Calculated properties

Q: What does PBE+D3 give for a sheet of α-tin monoxide (No. 129) (3-layer slab)?
A: The electron affinity is 3.82 eV.
As measured, SnO (P4/nmm) has an electron affinity of 3.8 eV (printed film about 4 nm thick, UPS).

Task: estimate the DFT (PBE) result for a (110) film of magnesium oxide (thickness t ≈ 10 Å).
Answer: electron affinity 2.54 eV

Task: estimate the RPBE result for a (112̄0)-oriented rhombohedral Hg₂SeTe surface (No. 160) (6.9 Å slab).
Answer: electron affinity 4.14 eV

Q: What does DFT (LDA) give for a (112̄0)-oriented trigonal AlGa₂As₃ surface (No. 156) (8.1 Å slab)?
A: The electron affinity is 4.09 eV.

Task: estimate the PBE+D3 result for a (112̄0)-oriented rhombohedral BiAl₄As₂Sb surface (No. 160) (4.3 Å slab).
Answer: electron affinity 3.36 eV

Task: estimate the DFT (LDA) result for a sheet of InGa5Te6 (Cm) (1 layer).
Answer: electron affinity 4.09 eV

Task: estimate the optB88-vdW result for a sheet of trigonal platinum disulfide (No. 164) (4-layer slab).
Answer: electron affinity 4.92 eV

Task: estimate the DFT (PBEsol) result for a (112̄0)-oriented rhombohedral KO₃Br surface (No. 160) (5.9 Å slab).
Answer: electron affinity 2.13 eV

Task: estimate the DFT (PBE) result for a (0 1 0)-oriented orthorhombic ZnHg₂Te₃ surface (No. 44) (13.7 Å slab).
Answer: electron affinity 4.46 eV

Q: What does DFT (r2SCAN) give for a sheet of rhombohedral antimony telluride (No. 166) (1L)?
A: The electron affinity is 4.06 eV.

Q: What does DFT (PBEsol) give for a (1 1 0)-oriented tetragonal CuLiO surface (No. 139) (18.1 Å slab)?
A: The electron affinity is 2.43 eV.

Task: estimate the PBE+D3(BJ) result for a sheet of rhombohedral molybdenum disulfide (3-layer slab) (remark: doubtful).
Answer: electron affinity 4.16 eV
In experiments on MoS2 (P63/mmc), the electron affinity is 4 eV.